compound & symmetry & functional & remark & ratio of bulk modulus to shear modulus & longitudinal wave speed c_L [km/s] & shear-wave speed c_s [km/s] & mean sound velocity v_m [km/s] & Debye temperature T_D [K] & κ_min [W m⁻¹ K⁻¹] \\
\hline
LaCo2Ga9 & #191 & r2SCAN & metallic, and in good metals electrons carry most of the heat & 2.37 & 4.57 & 2.38 & 2.66 & 309 & 0.79 \\
BiFe2InO6 & R3 & r2SCAN+U & - & 2.27 & 5.79 & 3.05 & 3.41 & 445 & 1.3 \\
Na2Mn2(C2O4)3·2H2O & #14 & r2SCAN+U+rVV10 & - & 2.73 & 4.47 & 2.22 & 2.49 & 329 & 0.98 \\
MgTiCo2 & #225 & r2SCAN & metallic, and in good metals electrons carry most of the heat & 1.52 & 6.00 & 3.55 & 3.93 & 495 & 1.3 \\